Computed values

When the ordered Hf0.5Ti0.5Si2 (110) surface [F222, orthorhombic] (d_slab = 4.2 Å) is calculated with DFT (PBEsol), the density of states within about 0.2 eV of the Fermi level is 0.474 states/eV per atom. When the GeSi4C (11-20) surface [P3m1, trigonal] (d_slab = 5.4 Å) is calculated with DFT (PBE), the density of states within about 0.2 eV of the Fermi level is 0.217 states/eV per atom. When the PtGe2 (001) surface [Pnnm, orthorhombic] (d_slab = 7.3 Å) is calculated with DFT (PBE), the density of states within about 0.2 eV of the Fermi level is 0.517 states/eV per atom. When a freestanding sheet of Sn2TeS2Se [Cm, monoclinic] (1L) is calculated with PBE+D3(BJ), the density of states within about 0.2 eV of the Fermi level is 0.198 states/eV per atom. When Ru2Co3Si5 [P4/mmm] is calculated with DFT (PBE), the density of states within about 0.2 eV of the Fermi level is 0.499 states/eV per atom. We ran DFT (PBE) on ordered NiGe0.5Si0.5 [Pmc2_1, orthorhombic] and found that its density of states within about 0.2 eV of the Fermi level is 0.281 states/eV per atom. When the full-Heusler SnMnNi2 (110) surface (d_slab = 8.4 Å) is calculated with RPBE, the density of states within about 0.2 eV of the Fermi level is 0.613 states/eV per atom, the spin polarisation near the Fermi level is -29.80 % and the largest spin moment on one atom is 3.901 μB. We ran r2SCAN meta-GGA on the (001) surface of rock-salt HfN [Fm-3m] (11.3 Å film) and found that its density of states within about 0.2 eV of the Fermi level is 0.303 states/eV per atom. We ran DFT-LDA on the (0001) surface of CoNi2 [P-3m1] (12.0 Å film) and found that its density of states within about 0.2 eV of the Fermi level is 1.313 states/eV per atom, its spin polarisation near the Fermi level is -75.27 % and its largest spin moment on one atom is 1.753 μB. When the alpha-Al (001) surface (d_slab = 6.1 Å) is calculated with DFT-LDA (remark: doubtful), the density of states within about 0.2 eV of the Fermi level is 0.400 states/eV per atom. When the VTa4 (010) surface [Fmmm, orthorhombic] (d_slab = 6.9 Å) is calculated with DFT (PBEsol), the density of states within about 0.2 eV of the Fermi level is 1.328 states/eV per atom. We ran DFT-LDA on SnHfS4 [C2/m, monoclinic] and found that its density of states within about 0.2 eV of the Fermi level is 0.108 states/eV per atom.